First-principles data

DFT-HSE06 run on monoclinic hafnia (space group P21/c, no. 14), As substituting for O (As_O), on the O site with 4 Hf neighbours at a mean 2.20 Å, net spin 0 μB at charge +3 and 1 μB at charge +2, in a metastable form at charge +2 (remark: it has rearranged away from the named sites; one charge is never the lowest (negative U); the host also self-traps holes; such energies were too low in their lab check) finished: vertical emission energy for recombination of a valence band hole with the defect in charge state +2 = 1.86 eV, vertical excitation energy from the VBM to the defect level, initial charge state +3 = 5.30 eV